{"compound": "orthorhombic YSc2InN4", "space_group": "Cmmm", "system": "neutral In-on-Sc antisite (In_Sc), supercell size: 32 atoms, reference: pure elements", "method": "SevenNet-0+D3(BJ) (machine-learned potential)", "ΔEf [eV]": 4.38}
{"compound": "tolovkite (IrSbS)", "space_group": "P213", "method": "TASK", "theoretical bandgap energy [eV]": 1.93}
{"compound": "monoclinic Na2PdZnO4", "space_group": "P2/m", "method": "HSEsol", "theoretical bandgap energy [eV]": 1.82}
{"compound": "trigonal Ti2Pd3In", "space_group": "P-3m1", "system": "substitutional Ni on the Pd site (Ni_Pd) (next to 1 In, 6 Pd and 7 Ti), 1 in every 18 substituted", "method": "r2SCAN+rVV10", "D(E) averaged from about 0.4 eV below to about 0.4 eV above EF [states/eV per atom]": 0.826}
{"compound": "MgCr2Te4", "space_group": "I41/amd", "system": "Co substituting for Cr, 1 in 8", "method": "PBEsol+DMFT", "largest local d moment surviving at long times in the paramagnet [μB]": 3.370, "maximum equal-time d-shell moment [μB]": 3.568}
{"compound": "PbSnS2", "space_group": "C2/m", "system": "(010) surface, 4.1 Å film", "method": "HISS+SOC", "remark": "doubtful: it includes the strain energy of another functional's geometry", "surface formation energy [J/m^2]": 0.07}
{"compound": "Mg3V2O8", "space_group": "Cmce", "system": "Co substituting for Mg (site 1 of 2), 1 in 6", "method": "r2SCAN+rVV10", "energy of substitution [eV]": 3.82}
{"compound": "RhPdO2", "space_group": "R-3m", "system": "neutral O vacancy, 28-atom cell, from the pure elements", "method": "BEEF-vdW", "remark": "doubtful: it includes the strain energy of another functional's geometry", "ΔEf [eV]": 2.09}